DFT results

- rhombohedral AgCO₃ [R3̄c, no. 167]: GGA-PBEsol enthalpy of formation -0.9 eV/atom
- delta-Pd₂Al₃: r²SCAN volume 16 Å³ per atom
- B82-Zr₂Al: r²SCAN DOS near EF (about ±0.4 eV) 0.872 states/eV per atom
- orthorhombic Au₂Ga [Pnma, no. 62]: HSE12 theoretical bandgap 0.0 eV